## the aqueous conversion of [In(HS)(H2O)5]²⁺ (distorted octahedral, singlet) to [In(HS)(H2O)4]²⁺ (trigonal bipyramidal, singlet), balanced by liquid water; ligand, in any protonation state: sulfide
LC-ωPBE-D3(BJ)/SMD//B3LYP-D4 with no outer waters results
remark: not checked against measurements
standard Gibbs energy change at 25 °C: 17.9 kJ/mol

## amorphous SiO2 surface with an OH density of 4.1 nm⁻², reaction O-[C5H15N2Si]* + HfCl4 → O-HfCl3* + [C5H15N2Si]Cl at a full inhibitor layer of tris(dimethylamino)(methyl)silane (bound by SiMe(NMe2)3 + H* → SiC5H15N2* + C2H7N; 1.4 per nm²), less one molecule per cell,, 1.45 nm² supercell
r2SCAN+rVV10 results
remark: not checked against measurements; one patch of a glass that a learned potential made; the slab has a lower form
ETS − E(separated reactants): 0.39 eV
activation energy Ea referenced to the adsorbed state: 1.87 eV
E(adsorbed products) − E(separated reactants): -0.49 eV
reaction energy between isolated reactants and isolated products: 0.58 eV

## adsorbate-free CoSi2(111) cut to expose an intact Si-Co-Si sandwich layer, N atom (bonded to 2 C, and to Si of the surface) of intact adsorbed pyridine, adsorbate coverage of 0.91 per nm²
PBEsol ΔSCF on r2SCAN+rVV10 geometries results
remark: its lab check passed, but had no case like this
N 1s core-level binding energy (CLBE, Fermi-level reference, aligned to one measured peak): 399.78 eV

## monoclinic HfO2 (#14), Mo substitutional on Hf (Mo_Hf), charge -1, spin 3/2, about C1 symmetry, nucleus: O with 3 Hf at 2.12 to 2.24 Å and 1 Mo at 2.23 Å, 2.23 Å from the atom with the most spin
r2SCAN on HSE06 geometries results
¹⁷O quadrupole coupling constant: -0.80 MHz
integrated spin magnetization in the atom's Voronoi volume: 0.063 electrons

## interstitial F atom at the (011) twin interface of TiSi2 (C54), area per solute 1.13 nm², axis convention a < b < c
PBEsol results
remark: not checked against measurements; the fracture surfaces are metastable
ΔW_sep per solute atom (Rice-Wang), solute at the most stable site of either fracture surface, negative for embrittlement: -3.61 eV

## WF6/Ge(100)-p(2×2), clean surface with buckled dimers, intact molecule, surface coverage 0.78 nm^-2
rev-vdW-DF2//r2SCAN+rVV10 results
remark: the same calculation in r2SCAN+rVV10 missed its lab check; partly dissociated, with a bond stretched by over 18%
electronic adsorption energy ΔE_ads, exothermic negative: -0.36 eV

## full-Heusler Ni2NbSn, r²SCAN geometry
PBEsol + Boltzmann transport with a constant mean free path results
remark: the same calculation in r2SCAN missed its lab check; the lattice has imaginary phonons at 295 K in one or more functionals
ordinary low-field Hall coefficient RH at 295 K (negative for electrons): -3.36 ×10⁻¹⁰ m³/C

## a-InGaZnO4 at a low density of 5.24 g/cm³, O atom (bonded to 1 In, 1 Ga and 1 Zn; 3.17 Å from the defect) at an O vacancy holding two H (charge 0; as two H on metals; the missing O was bonded to 2 In and 2 Zn; nearest metals In at 1.9 Å, In at 2.2 Å, Zn at 2.3 Å, Zn at 2.3 Å and Ga at 3.4 Å)
r2SCAN results
remark: not checked against measurements; a learned potential made the glass; with the core hole its sign may differ
initial-state ΔBE(O 1s) vs. the O mean in the defect-free film: -0.28 eV
ΔEB(O 1s, initial state) with respect to the same site in the defect-free cell: 0.13 eV

## deposition of solid Ru from gaseous RuO4 and CH3CH2OH by RuO4 + 4 CH3CH2OH → Ru + 4 CH3CHO + 4 H2O, with all other species gaseous
ωB97M(2) with measured sublimation enthalpies results
remark: the same calculation in ωB97M-V missed its lab check
ΔH_rxn(298 K): -4.34 eV

## the gas-phase dissociative electron attachment e⁻ + TaO(NH2)2 → TaO(NH2) + NH2⁻
ωB97M-V//ωB97X-D3(BJ) results
remark: not checked against measurements; spin-contaminated
0 K thermochemical threshold energy: 3.94 eV

## bond scission of adsorbed CNH that gives CN* and H* on copper (111)
optB88-vdW//rev-vdW-DF2 results
remark: not checked against measurements
ΔE_rxn (species adsorbed separately): -0.19 eV

## isolated slab with 8 metal-atom layers built from bulk P42/nmc Hf0.5Zr0.5O2 in the (112) orientation, indices in the a, b, c = 3.6, 3.6, 5.2 Å setting, Hf/Zr alternating plane by plane, after adsorption of 2 H2O per side per 37 Å² cell
LDA on r2SCAN+rVV10 geometries results
remark: not checked against measurements; it may have no barrier to the lower form; sensitive to the arrangement of H; only metastable
magnitude of the vacuum-level step across the film: 0.00 eV

## wurtzite-type AlN with In substituting 16.7% of the cations in c-axis-oriented columns, no external stress, supercell composition Al40In8N48, one polar domain
r2SCAN+rVV10 results
remark: not checked against measurements
stiffness tensor element c11: 367 GPa
stiffness tensor element c12: 137 GPa
stiffness tensor element c13: 106 GPa
stiffness tensor element c33: 360 GPa
stiffness tensor element c44: 106 GPa

## H2S on θ = 0.5 ML O (threefold hollows, 2×1) on Mo(110), intact molecule, surface coverage 0.89 nm^-2
r2SCAN+rVV10 results
remark: not checked against measurements; at best metastable, as a reacted form is lower in r2SCAN+rVV10
electronic adsorption energy ΔE_ads, exothermic negative: -0.80 eV

## Si(110), with one H on each top Si atom, band of the symmetric C-H stretch of CH3 bonded to Si (3 modes per cell) at the reacting site after the step Si-H* + SiMe3(NMe2) → Si-SiMe3* + HNMe2, 1.3 nm² cell
rev-vdW-DF2 results
remark: the product may have lower forms
ω_harm (intensity-weighted mean): 2928 cm-1

## pseudomorphic W on Os(0001), 2 monolayers
r2SCAN+rVV10 results
electronic work function (EWF): 5.46 eV
minimum first-layer–substrate Os distance: 2.73 Å
q_Bader per atom (first layer): 0.36 e
size of the outermost atomic layer's Hirshfeld spin moment, per atom: 0.00 Bohr magnetons
top-layer d-band center, εd − EF: 0.20 eV

## zinc blende InP (#216), Gd substitutional on In (Gd_In), electrically neutral
r2SCAN + T-matrix and Boltzmann transport results
remark: this method missed its lab check
defect concentration nd that lowers κL by 10% at room temperature: 1.4e+18 cm⁻³
defect concentration nd that lowers κL by 50% at room temperature: 3.5e+19 cm⁻³

## gas-phase dissociative electron attachment e⁻ + RhCp(PF3) → Rh(PF3) + Cp⁻
PBE0-D3(BJ)//ωB97X-D3(BJ) results
remark: not checked against measurements; a ground state's spin is unsure
0 K thermochemical threshold energy: 1.11 eV

## isolated As⁰–Cs⁰ atom pair, lowest state found, repulsive part of V(R), classical collision of moving As with stationary Cs, lab-frame projectile energy
scalar-relativistic r2SCAN results
remark: not checked against measurements
nuclear stopping cross section at 156 eV: 379 eV Å²
nuclear stopping cross section at 469 eV: 696 eV Å²
nuclear stopping cross section at 1564 eV: 1270 eV Å²
nuclear stopping cross section at 4691 eV: 1980 eV Å²

## hydroxylated α-Al2O3(0001) with 15.3 bridging OH/nm², reaction O-H* + AlMe2Cl → O-AlMeCl* + CH4 (first ligand exchange), 1.37 nm² surface cell
ωB97M-V//r2SCAN+rVV10 results
remark: not checked against measurements
adsorption energy before reaction, E(adsorbed) − E(separated): -2.00 eV
energy of the separated products relative to the separated reactants: -2.60 eV
overall reaction energy at the best site found, separated reactants to separated products: -3.06 eV
E(adsorbed products) − E(separated reactants), before desorption: -2.83 eV
E_des of the gaseous product: 0.23 eV

## MgAl2O4 spinel, Re substitutional on Mg (Re_Mg)
DD-RSH-CAM results
remark: this charge state isn't settled
shortest Re–O bond length, q = -1: 1.93 Å
off-center displacement of Re (charge state -1): 0.50 Å
shortest Re–O bond length, q = -2: 1.93 Å
off-center displacement of Re (charge state -2): 0.69 Å

## C (#227), substitutional Ni atom (Ni_C), defect charge -1, spin moment 3 μB, concentration 1·10²⁰ cm⁻³, neglecting scattering by free electrons and holes
r2SCAN + T-matrix and Boltzmann transport results
remark: this method missed its lab check on dopants that give free carriers; leaves out scattering by the defect's spin or reorientation
average defect scattering rate of 4 THz phonons from mass contrast alone: 0.82 ns⁻¹
average defect scattering rate of 6 THz phonons from mass contrast alone: 6.3 ns⁻¹
average defect scattering rate of 8 THz phonons from mass contrast alone: 41 ns⁻¹
average defect scattering rate of 12 THz phonons from mass contrast alone: 350 ns⁻¹
average defect scattering rate of 16 THz phonons from mass contrast alone: 87 ns⁻¹
average defect scattering rate of 24 THz phonons from mass contrast alone: 74 ns⁻¹

## Ga2O3 in the amorphous state, O atom (bonded to 3 Ga; 3.83 Å from the defect) at interstitial H (charge +1; as a hydroxyl; nearest metals Ga at 2.5 Å, Ga at 2.6 Å, Ga at 2.9 Å, Ga at 3.0 Å and Ga at 3.3 Å)
LAK on r2SCAN geometries results
remark: such values missed their lab check; a learned potential made the glass
oxygen-17 quadrupolar coupling C_Q: 3.95 MHz

## reaction CoH(tmeda)Cl* → Co(tmeda)Cl* + H* on Al/Co-terminated CoAl(110), tmeda: tetramethylethylenediamine
harmonic transition-state theory on RPBE//rev-vdW-DF2 results
log10(k_rev/s⁻¹) at 300 °C, per site at unit coverages: 10.3